When CdZn7O8 [Pmm2] is calculated with GW (G0W0@HSE06), the theoretical largest gap near E_F is 2.482 eV and the theoretical occupied-unoccupied gap is 2.482 eV.

When C substituting for N (next to 3 In and 3 Sc) in ScInN2 [C2/c] (1 in 16) is calculated with HSEsol, the theoretical largest gap near E_F is 1.506 eV, the theoretical occupied-unoccupied gap is 0.000 eV and the largest local magnetic moment (spin contribution) is 0.273 μ_B.

We ran HSE on CuCsS [#63] and found that its theoretical largest gap near E_F is 2.782 eV and its theoretical occupied-unoccupied gap is 2.782 eV.

We ran HISS on Hf4Ba5S13 [#139] and found that its theoretical largest gap near E_F is 1.793 eV and its theoretical occupied-unoccupied gap is 1.793 eV.